| Compound | Space group | Case | Functional | Remark | Result |
|---|---|---|---|---|---|
| InGa3Al3N7 | R3m, No. 160 | neutral gallium-site vacancy (site 1 of 3), supercell size: 42 atoms | N12 | doubtful: the moment doesn't fit the electron count, so bands are partly filled on this k-mesh | total spin magnetic moment of the cell 2.861 μ_B; highest spin magnetic moment among all atomic sites 0.543 μ_B |
| Mg2RhAl3 | P6_3/mmc, No. 194 | (10-10) face, 13.6 Å thick film | vdW-DF-cx | - | density of states within about 0.2 eV of the Fermi energy 0.415 states/eV per atom |
| molybdenum diphosphide | Cmc2_1, No. 36 | nickel replacing molybdenum, 1 of 12 replaced | DFT (PBEsol) | - | ΔE_sub 2.1 eV |
| CaSnN2 | R-3m | neutral Li interstitial, 28-atom cell, from the pure elements | DFT (PBEsol) | - | defect formation energy 3.1 eV |
| Tl3SeF | P2_1/m, No. 11 | (010) face, 8.4 Å thick film | DFT (r2SCAN) | - | surface energy per unit area 0.2 J/m^2 |
| IrNiSi | F-43m, No. 216 | zinc replacing silicon, 1 of 8 replaced | r2SCAN+SOC | - | density of states within about 0.4 eV of the Fermi energy 0.497 states/eV per atom |
| Ti5In4Al | P4/mmm | (110) surface, 8.3 Å film | hybrid DFT (HSE06) | doubtful: it includes the strain energy of another functional's geometry | surface energy per unit area 1.5 J/m^2 |
| ZrTiSe4 | P2/m, No. 10 | bismuth replacing selenium (next to 2 Ti and 1 Zr), 1 of 16 replaced | rVV10 | - | density of states within about 0.4 eV of the Fermi energy 0.433 states/eV per atom |